Relaxed structures from a DFT study of NiCl2 adsorbed on Al/Ni-terminated NiAl(110) precovered with 5.3 C2H5 per nm²

They can include metastable forms and reference structures, such as a clean host or a free molecule. Learned potentials proposed many of the starting structures, and made any amorphous part.

A slab (Al32C10Cl2H25Ni33), relaxed in rev-vdW-DF2 with the first 32 atoms held:
102
Lattice="9.9787 0 0 -3.3262 9.408 0 0 0 22.5" pbc="T T F"
Ni 0 0 6
Al 2.495 0 6
Ni 4.989 0 6
Al 7.484 0 6
Al -0.832 2.352 6
Ni 1.663 2.352 6
Al 4.158 2.352 6
Ni 6.652 2.352 6
Ni -1.663 4.704 6
Al 0.832 4.704 6
Ni 3.326 4.704 6
Al 5.821 4.704 6
Al -2.495 7.056 6
Ni 0 7.056 6
Al 2.495 7.056 6
Ni 4.989 7.056 6
Al 0.832 1.176 8.037
Ni 3.326 1.176 8.037
Al 5.821 1.176 8.037
Ni 8.316 1.176 8.037
Ni 0 3.528 8.037
Al 2.495 3.528 8.037
Ni 4.989 3.528 8.037
Al 7.484 3.528 8.037
Al -0.832 5.88 8.037
Ni 1.663 5.88 8.037
Al 4.158 5.88 8.037
Ni 6.653 5.88 8.037
Ni -1.663 8.232 8.037
Al 0.832 8.232 8.037
Ni 3.326 8.232 8.037
Al 5.821 8.232 8.037
Al -0.801 2.349 9.994
Ni 3.333 4.646 10.046
Al 5.849 4.711 10.017
Al -2.494 7.074 10.005
Ni 4.989 7.108 10.038
Ni 1.646 9.363 10.013
Ni 0.011 0.006 10.095
Al 2.516 0.001 10.068
Al 4.178 2.318 10.072
Ni 6.716 2.394 10.073
Al 0.851 4.673 10.063
Ni -0.035 6.968 10.121
Al 2.49 7.041 10.06
Al 4.137 9.393 10.056
Ni 1.713 2.341 10.15
Ni -1.632 4.737 10.2
Ni 8.336 1.185 11.918
Ni -0.053 3.469 11.923
Ni 5.03 3.545 11.95
Al 4.174 5.879 11.95
Ni 6.636 5.967 11.893
Ni -1.671 8.234 11.944
Al 5.873 1.172 11.966
Ni 1.697 5.826 11.991
Al 0.771 8.149 12.046
Al 0.877 1.169 12.149
Ni 3.355 1.158 12.147
Ni 3.274 8.201 12.138
Al 5.733 8.27 12.147
Al 2.575 3.536 12.217
Al 7.444 3.571 12.213
Al -0.775 5.826 12.472
H 6.972 6.396 13.635
H 8.636 1.492 13.747
C -0.281 1.897 13.736
C 6.761 7.503 13.742
Ni 4.99 0.01 13.775
H -0.467 3.006 13.785
H 5.241 3.458 13.813
H 1.677 5.599 13.848
H -2.165 7.925 13.776
C 6.355 3.61 13.985
C 2.205 4.602 13.959
H 1.417 3.993 14.422
H 6.385 4.645 14.352
Cl 3.436 1.273 14.523
C -0.813 5.675 14.547
Cl 3.253 8.189 14.501
H 4.164 5.407 14.552
H 6.761 1.613 14.846
H -0.302 4.733 14.797
H -1.854 5.509 14.861
C 3.329 4.822 14.972
H 0.783 0.539 15.136
C 0.307 1.525 15.118
C 6.728 2.674 15.141
H 0.873 6.927 15.2
C 6.233 7.595 15.191
H -0.669 7.776 15.201
H 3.744 3.864 15.315
H 1.081 2.247 15.411
C -0.203 6.796 15.392
H 5.445 6.849 15.354
H 5.8 8.571 15.429
H 7.717 2.942 15.543
H -0.479 1.545 15.891
H 2.964 5.378 15.853
H 7.043 7.387 15.91
H 6 2.752 15.967
H -0.311 6.59 16.471

A slab (Al32C10Cl2H25Ni33), relaxed in rev-vdW-DF2 with the first 32 atoms held:
102
Lattice="9.9787 0 0 -3.3262 9.408 0 0 0 22.5" pbc="T T F"
Ni 0 0 6
Al 2.495 0 6
Ni 4.989 0 6
Al 7.484 0 6
Al -0.832 2.352 6
Ni 1.663 2.352 6
Al 4.158 2.352 6
Ni 6.652 2.352 6
Ni -1.663 4.704 6
Al 0.832 4.704 6
Ni 3.326 4.704 6
Al 5.821 4.704 6
Al -2.495 7.056 6
Ni 0 7.056 6
Al 2.495 7.056 6
Ni 4.989 7.056 6
Al 0.832 1.176 8.037
Ni 3.326 1.176 8.037
Al 5.821 1.176 8.037
Ni 8.316 1.176 8.037
Ni 0 3.528 8.037
Al 2.495 3.528 8.037
Ni 4.989 3.528 8.037
Al 7.484 3.528 8.037
Al -0.832 5.88 8.037
Ni 1.663 5.88 8.037
Al 4.158 5.88 8.037
Ni 6.653 5.88 8.037
Ni -1.663 8.232 8.037
Al 0.832 8.232 8.037
Ni 3.326 8.232 8.037
Al 5.821 8.232 8.037
Al 7.516 0.016 10.045
Ni 9.958 0.012 9.985
Al 4.176 2.318 10.036
Al 2.538 7.024 10.003
Al -2.473 7.059 9.957
Al -0.794 9.392 9.984
Ni 1.687 2.339 10.068
Ni 6.68 2.379 10.079
Al 9.142 2.353 10.066
Al 0.858 4.674 10.079
Al 5.839 4.687 10.119
Ni 5.007 7.014 10.136
Ni 1.689 9.334 10.055
Ni -1.611 4.737 10.161
Ni 3.364 4.661 10.164
Ni 0.024 7.004 10.168
Ni -1.669 8.231 11.821
Ni 3.334 1.103 11.943
Ni 1.729 5.929 11.916
Ni 6.851 6.061 11.946
Ni 3.398 8.219 11.927
Al 0.823 1.11 12.002
Al 5.906 1.089 12.024
Ni -0.01 3.472 12.007
Ni 4.913 3.286 12.088
Al 7.465 3.582 12.137
Al 5.842 8.308 12.107
Ni 8.349 1.193 12.212
Al 2.464 3.42 12.217
Al 4.244 5.767 12.229
Al 0.841 8.241 12.165
Al -0.728 5.848 12.51
Ni 5.977 4.75 13.719
H 1.936 6.388 13.656
H 3.332 0.906 13.774
H 0.248 3.642 13.841
C 3.058 6.566 13.76
H 3.092 7.696 13.785
C 0.274 9.219 13.912
C 1.356 3.434 13.967
Cl 6.385 6.909 14.134
C 8.184 1.495 14.232
H -0.689 8.791 14.229
H 7.186 1.913 14.43
H 1.675 4.373 14.438
H 8.891 2.3 14.459
H 1.168 1.315 14.566
Cl 4.989 3.053 14.553
C -0.617 6.016 14.569
H 5.582 0.158 14.816
H -1.053 7.003 14.769
H 0.441 6.097 14.864
C 1.488 2.291 14.975
H 7.746 4.566 15.022
H 4.429 8.897 15.018
C 1.259 9.188 15.089
C 8.419 0.345 15.202
C 3.349 6.118 15.212
H 6.126 9.38 15.173
H 2.53 2.179 15.305
H 3.461 5.03 15.297
C -1.301 4.98 15.465
H 1.381 8.163 15.464
H 4.279 6.568 15.581
H -0.655 4.115 15.672
H 4.224 0.4 15.927
H 0.872 2.47 15.874
H 2.538 6.434 15.891
H 8.225 0.69 16.236
H -1.59 5.411 16.438

A slab (Al32C10Cl2H25Ni33), relaxed in rev-vdW-DF2 with the first 32 atoms held:
102
Lattice="9.9787 0 0 -3.3262 9.408 0 0 0 22.5" pbc="T T F"
Ni 0 0 6
Al 2.495 0 6
Ni 4.989 0 6
Al 7.484 0 6
Al -0.832 2.352 6
Ni 1.663 2.352 6
Al 4.158 2.352 6
Ni 6.652 2.352 6
Ni -1.663 4.704 6
Al 0.832 4.704 6
Ni 3.326 4.704 6
Al 5.821 4.704 6
Al -2.495 7.056 6
Ni 0 7.056 6
Al 2.495 7.056 6
Ni 4.989 7.056 6
Al 0.832 1.176 8.037
Ni 3.326 1.176 8.037
Al 5.821 1.176 8.037
Ni 8.316 1.176 8.037
Ni 0 3.528 8.037
Al 2.495 3.528 8.037
Ni 4.989 3.528 8.037
Al 7.484 3.528 8.037
Al -0.832 5.88 8.037
Ni 1.663 5.88 8.037
Al 4.158 5.88 8.037
Ni 6.653 5.88 8.037
Ni -1.663 8.232 8.037
Al 0.832 8.232 8.037
Ni 3.326 8.232 8.037
Al 5.821 8.232 8.037
Al -0.804 2.356 9.994
Ni 4.962 7.083 9.987
Al 7.469 7.053 10.022
Ni 1.643 9.354 10.011
Al 4.127 9.399 10.037
Ni 0.027 0.011 10.076
Al 2.521 0.001 10.064
Al 4.176 2.314 10.072
Ni 6.709 2.398 10.065
Ni 3.358 4.644 10.065
Al 0.862 4.676 10.06
Al 5.871 4.74 10.07
Ni -0.032 6.973 10.107
Al 2.489 7.035 10.066
Ni 1.706 2.336 10.157
Ni -1.638 4.767 10.23
Ni 8.333 1.173 11.908
Ni -0.039 3.478 11.904
Ni -1.653 8.212 11.92
Al 5.869 1.165 11.962
Ni 5.024 3.522 11.956
Ni 1.724 5.822 11.995
Al 4.201 5.886 11.976
Al 5.728 8.259 11.999
Ni 6.66 6.14 12.107
Al 0.794 8.136 12.052
Ni 3.287 8.201 12.136
Ni 3.354 1.122 12.151
Al 0.877 1.151 12.166
Al 2.582 3.513 12.218
Al 7.456 3.564 12.168
Al -0.771 5.844 12.45
H 8.589 1.463 13.721
Ni 5.016 0.003 13.787
C -0.305 1.808 13.763
H -0.434 2.92 13.824
H 5.207 3.496 13.762
C 6.676 7.524 13.832
C 6.329 3.663 13.899
H 1.667 5.511 13.871
H -2.248 7.894 13.903
H 6.115 8.502 13.872
C 2.2 4.52 13.979
H 6.355 4.713 14.21
H 1.419 3.89 14.428
Cl 3.4 1.204 14.528
C -0.759 5.633 14.491
Cl 3.356 8.28 14.528
H 4.144 5.33 14.576
H -0.215 4.706 14.719
H -1.799 5.402 14.739
H 6.726 1.707 14.849
C 3.315 4.742 14.997
C 6.715 2.781 15.094
H 0.602 0.35 15.177
C 0.191 1.367 15.162
H 0.848 6.932 15.232
C 6.279 6.966 15.215
H -0.729 7.716 15.22
H 3.735 3.787 15.343
H 5.205 6.77 15.267
C -0.227 6.75 15.39
H 0.998 2.03 15.505
H 7.715 3.052 15.464
H 6.806 6.052 15.5
H 9.351 1.419 15.899
H 6.002 2.913 15.926
H 2.945 5.298 15.876
H 6.508 7.717 15.99
H -0.357 6.503 16.459

A slab (Al32C10Cl2H25Ni33), relaxed in rev-vdW-DF2 with the first 32 atoms held:
102
Lattice="9.9787 0 0 -3.3262 9.408 0 0 0 22.5" pbc="T T F"
Ni 0 0 6
Al 2.495 0 6
Ni 4.989 0 6
Al 7.484 0 6
Al -0.832 2.352 6
Ni 1.663 2.352 6
Al 4.158 2.352 6
Ni 6.652 2.352 6
Ni -1.663 4.704 6
Al 0.832 4.704 6
Ni 3.326 4.704 6
Al 5.821 4.704 6
Al -2.495 7.056 6
Ni 0 7.056 6
Al 2.495 7.056 6
Ni 4.989 7.056 6
Al 0.832 1.176 8.037
Ni 3.326 1.176 8.037
Al 5.821 1.176 8.037
Ni 8.316 1.176 8.037
Ni 0 3.528 8.037
Al 2.495 3.528 8.037
Ni 4.989 3.528 8.037
Al 7.484 3.528 8.037
Al -0.832 5.88 8.037
Ni 1.663 5.88 8.037
Al 4.158 5.88 8.037
Ni 6.653 5.88 8.037
Ni -1.663 8.232 8.037
Al 0.832 8.232 8.037
Ni 3.326 8.232 8.037
Al 5.821 8.232 8.037
Al -0.804 2.355 10.012
Ni 3.334 4.633 10.044
Al 5.863 4.721 10.03
Al -2.491 7.065 9.993
Ni 4.996 7.114 10.033
Ni 1.646 9.366 10.008
Al 4.131 9.384 10.038
Ni 0.022 0.018 10.105
Al 2.523 0.013 10.054
Al 4.171 2.323 10.076
Ni 6.697 2.396 10.054
Al 0.852 4.659 10.068
Ni -0.011 6.967 10.086
Al 2.496 7.04 10.053
Ni 1.691 2.313 10.212
Ni -1.627 4.746 10.22
Ni 8.303 1.146 11.873
Ni -0.057 3.471 11.946
Al 4.177 5.882 11.918
Ni 6.693 6.002 11.925
Ni -1.647 8.219 11.881
Al 5.866 1.178 11.964
Ni 5.04 3.563 11.962
Ni 1.695 5.83 11.983
Al 0.78 8.138 12.035
Ni 3.359 1.146 12.131
Ni 3.274 8.217 12.116
Al 5.782 8.25 12.143
Al 2.582 3.535 12.223
Al 7.459 3.546 12.219
Al 0.876 1.134 12.3
Al -0.795 5.864 12.531
H -0.429 3.021 13.761
H 5.196 3.464 13.808
H 1.757 5.681 13.806
H 6.793 6.212 13.778
Ni 1.653 9.404 13.763
C -0.11 1.945 13.941
C 2.171 4.628 13.934
C 6.145 7.123 13.851
H 8.876 1.433 13.964
C 6.321 3.55 13.97
H 5.175 6.765 14.213
H 1.299 4.117 14.35
H 6.406 4.561 14.386
Cl 3.37 1.204 14.494
Cl 3.234 8.182 14.526
C -0.824 5.725 14.604
H -2.281 8.477 14.619
H 6.728 1.51 14.738
H 4.145 5.271 14.684
H -0.456 4.717 14.854
H -1.88 5.709 14.907
C 6.756 8.008 14.943
C 3.244 4.741 15.022
C 6.666 2.554 15.083
H -0.355 7.788 15.211
H 6.045 8.806 15.2
H 1.012 6.686 15.342
C 0.436 1.941 15.385
H 3.566 3.745 15.358
H 1.299 2.607 15.502
H 7.64 2.811 15.523
C -0.078 6.753 15.458
H 0.766 0.946 15.701
H 5.914 2.583 15.89
H 2.859 5.291 15.898
H 6.96 7.437 15.866
H -0.342 2.28 16.09
H -0.293 6.607 16.532

A slab (Al32C10H25Ni32), relaxed in rev-vdW-DF2 with the first 32 atoms held:
99
Lattice="9.9787 0 0 -3.3262 9.408 0 0 0 22.5" pbc="T T F"
Ni 0 0 6
Al 2.495 0 6
Ni 4.989 0 6
Al 7.484 0 6
Al -0.832 2.352 6
Ni 1.663 2.352 6
Al 4.158 2.352 6
Ni 6.652 2.352 6
Ni -1.663 4.704 6
Al 0.832 4.704 6
Ni 3.326 4.704 6
Al 5.821 4.704 6
Al -2.495 7.056 6
Ni 0 7.056 6
Al 2.495 7.056 6
Ni 4.989 7.056 6
Al 0.832 1.176 8.037
Ni 3.326 1.176 8.037
Al 5.821 1.176 8.037
Ni 8.316 1.176 8.037
Ni 0 3.528 8.037
Al 2.495 3.528 8.037
Ni 4.989 3.528 8.037
Al 7.484 3.528 8.037
Al -0.832 5.88 8.037
Ni 1.663 5.88 8.037
Al 4.158 5.88 8.037
Ni 6.653 5.88 8.037
Ni -1.663 8.232 8.037
Al 0.832 8.232 8.037
Ni 3.326 8.232 8.037
Al 5.821 8.232 8.037
Al 9.152 2.33 10.029
Ni 6.667 2.356 10.036
Al 5.846 4.678 10.02
Al 2.503 7.026 10.026
Al -2.457 7.074 10.031
Ni 5.043 7.098 10.03
Al -0.815 9.407 10.019
Ni 1.657 9.381 9.969
Al 4.158 9.388 10.003
Ni 1.661 2.333 10.142
Al 4.177 2.342 10.056
Ni 3.347 4.646 10.074
Ni -1.632 4.72 10.133
Al 0.866 4.693 10.075
Ni 0.02 6.998 10.11
Ni -3.314 9.405 10.137
Ni 6.673 5.918 11.843
Ni 3.347 1.144 11.942
Ni 8.273 1.095 11.884
Ni -0.046 3.48 11.895
Ni 3.341 8.217 11.91
Ni -1.607 8.281 11.911
Ni 5.036 3.505 11.998
Ni 1.733 5.9 12.011
Al 4.208 5.91 11.973
Al 5.812 1.093 12.053
Al 0.873 8.249 12.124
Al 2.569 3.52 12.247
Al 7.496 3.464 12.197
Al 0.854 1.16 12.379
Al -0.823 5.904 12.393
Al 5.826 8.207 12.451
H 5.189 3.702 13.82
H 1.608 5.655 13.809
C 6.319 3.646 13.918
C 2.104 4.641 13.949
C 0.408 1.639 14.332
H 6.555 4.645 14.314
H 0.011 2.67 14.377
H 1.28 4.074 14.401
C -0.987 5.925 14.447
C 5.832 7.823 14.476
H 9.533 1.007 14.618
H 4.028 5.49 14.615
H -2.063 6.027 14.648
H 5.933 6.729 14.58
H 6.301 1.574 14.661
H -0.705 4.922 14.814
H 3.666 7.93 14.809
H -0.529 8.02 14.865
H 6.762 8.245 14.893
H 2.496 1.945 14.957
C 6.6 2.584 14.99
C 3.201 4.865 14.995
H 0.849 6.947 15.128
H 7.67 2.535 15.24
C -0.247 7.017 15.223
C 1.573 1.455 15.309
H 3.64 3.915 15.335
C 4.605 8.302 15.255
H 4.53 9.398 15.264
H 1.818 0.39 15.431
H 6.045 2.801 15.92
H 2.799 5.381 15.884
H 1.338 1.859 16.31
H -0.479 6.974 16.302
H 4.634 7.962 16.306
